Calculated properties

Formula  Symmetry  Case  Method  Remark  Result
TlIO3 (thallium iodate)  R3m, no. 160  electron transport  r²SCAN + spin-orbit coupling  -  Seebeck coefficient α for a doping density of 1e+18/cm³ at 300 K -417 μV K⁻¹; Seebeck coefficient α for a doping density of 1e+19/cm³ at 300 K -223 μV K⁻¹; Seebeck coefficient α for a doping density of 1e+20/cm³ at 300 K -72 μV K⁻¹
VTc2O8  C2/m  -  r²SCAN+rVV10  has imaginary modes  most negative vibrational frequency of the lattice -29 1/cm